When CN (R-3m) is calculated with HSE06, the calculated band-gap energy is 3.02 eV.
When the (001) surface of PbZr2O2 (I4/mmm) (slab: large) is calculated with RPBE, the RPBE adsorption energy of N is -1.05 eV.
We ran r²SCAN+U on Cs2Mo3O10 (C2/c) and found that its magnetic moment per atom is 0.00 μ_B/atom.
When Ti2MnZnO6 (R3) is calculated with r²SCAN+U, the shear modulus of elasticity is 65 GPa and the elastic modulus (E) is 175 GPa.